DFT results

Task: estimate the DFT (PBE) result for rhombohedral B$_2$AsSb [No. 160] (-2% uniaxial deformation along [0001]).
Answer: energy difference ΔE with respect to the unstrained lattice 5.479 meV per atom and uniaxial normal stress (compression negative) -5.438 GPa

Q: What does DFT (PBEsol) give for monoclinic SnWO$_5$ [No. 8]?
A: The calculated direct band gap is 2.128 eV.